Calculated properties

silicon (110) surface, fully hydrogen-terminated with one H per top Si atom, after adsorbing 3.2 HF per nm², removal of one surface atom as SiF2(g), 1.25 nm² cell by RPBE//r²SCAN+rVV10 (remark: not checked against measurements; a rebuilt layer, which a real surface needn't reach; an upper bound) => removal energy (at the easiest site found, with any ligands taken from the surface) 1.42 eV
hydroxylated monoclinic HfO2(-111), with 2.3 terminal OH and 2.3 bridging OH per nm², after replacing 4.6 OH per nm² by Br, removal of one surface atom as HfBr4(g), 1.31 nm² cell by HSE06//r²SCAN+rVV10 (remark: not checked against measurements; an upper bound) => removal energy (at the easiest site found, with any ligands taken from the surface) 6.25 eV
AlN(10-10), with one OH on each top Al and one H on each top N, after adsorbing 8.6 HF per nm², removal of one surface atom as NH3(g), 0.93 nm² cell by r²SCAN+rVV10 (remark: not checked against measurements; a rebuilt layer, which a real surface needn't reach; an upper bound; the starting surface has a lower form) => removal energy (at the easiest site found, with any ligands taken from the surface) 0.49 eV
Si0.5Ge0.5(100)-(2×1), one H per dimer atom, with 4.9 HF nm⁻² adsorbed, removal of one surface atom as GeF4(g), 1.23 nm² cell by RPBE//r²SCAN+rVV10 (remark: not checked against measurements; a rebuilt layer, which a real surface needn't reach; an upper bound; one random arrangement of the alloy) => removal energy (at the easiest site found, with any ligands taken from the surface) 4.00 eV
F-covered Cu(111) at a coverage of 27.3 F atoms/nm², starting from the clean surface, removal of one surface atom as Cu(g), 0.66 nm² cell by RPBE//r²SCAN+rVV10 (remark: not checked against measurements; a rebuilt layer, which a real surface needn't reach; an upper bound) => removal energy (at the easiest site found, with any ligands taken from the surface) 3.68 eV
O-covered Al(100) at a coverage of 9.4 O atoms/nm², starting from the clean surface, removal of one surface atom as Al(g), 1.27 nm² cell by r²SCAN+rVV10 (remark: not checked against measurements; a rebuilt layer, which a real surface needn't reach; an upper bound) => removal energy (at the easiest site found, with any ligands taken from the surface) 4.92 eV
Cl-covered Pt(111) at a coverage of 11.2 Cl atoms/nm², starting from the clean surface, removal of one surface atom as PtCl4(g), 0.80 nm² cell by rev-vdW-DF2//r²SCAN+rVV10 (remark: not checked against measurements; a rebuilt layer, which a real surface needn't reach; an upper bound) => removal energy (at the easiest site found, with any ligands taken from the surface) 2.58 eV
hydroxylated α-Al2O3(0001) with 15.3 × 10¹⁴ bridging OH cm⁻², after replacing 10.2 × 10¹⁴ OH cm⁻² by F, removal of one surface atom as AlF3(g), 1.37 nm² cell by RPBE//r²SCAN+rVV10 (remark: not checked against measurements; an upper bound) => removal energy (at the easiest site found, with any ligands taken from the surface) 2.34 eV
OH-covered am-InGaZnO4 in a rearranged geometry, with 6.9 × 10¹⁴ OH/cm² replaced by Cl, removal of one surface atom as GaCl3(g), 1.16 nm² cell by rev-vdW-DF2//r²SCAN+rVV10 (remark: not checked against measurements; a rebuilt layer, which a real surface needn't reach; an upper bound; one patch of a glass that a learned potential made) => removal energy (at the easiest site found, with any ligands taken from the surface) 3.75 eV
hydroxylated β-Ga2O3(010), with 5.8 terminal OH and 5.8 bridging OH per nm², after adsorbing 5.8 HCl per nm², removal of one surface atom as GaCl3(g), 1.37 nm² cell by HSE06//r²SCAN+rVV10 (remark: not checked against measurements; a rebuilt layer, which a real surface needn't reach; an upper bound) => removal energy (at the easiest site found, with any ligands taken from the surface) 1.67 eV
clean NiAl(110) surface after uptake of 17.3 Br atoms/nm², removal of one surface atom as Ni(g), 0.92 nm² cell by r²SCAN+rVV10 (remark: not checked against measurements; a rebuilt layer, which a real surface needn't reach; an upper bound) => removal energy (at the easiest site found, with any ligands taken from the surface) 4.10 eV
α-quartz SiO2(0001) with 9.7 geminal silanols per nm², after replacing 9.7 OH per nm² by Cl, removal of one surface atom as SiCl4(g), 1.44 nm² cell by HSE06//r²SCAN+rVV10 (remark: not checked against measurements; a rebuilt layer, which a real surface needn't reach; an upper bound) => removal energy (at the easiest site found, with any ligands taken from the surface) -0.90 eV